orthorhombic Hf₄BN₂ [Cmcm], species: O2
functional: r2SCAN
energy given off on taking up O2: 11.25 eV per molecule
mass that the first step takes up as O2: 2.1 %

hexagonal TmPdSn [P-62m], species: O2
functional: r2SCAN
energy given off on taking up O2: 10.80 eV per molecule
mass that the first step takes up as O2: 6.1 %

Sc3Ge4 [Cmcm], species: O2
functional: r2SCAN
energy given off on taking up O2: 10.47 eV per molecule
mass that the first step takes up as O2: 16.9 %

orthorhombic HfNbB₃ [Cmcm], species: O2
functional: r2SCAN
energy given off on taking up O2: 9.71 eV per molecule
mass that the first step takes up as O2: 1.3 %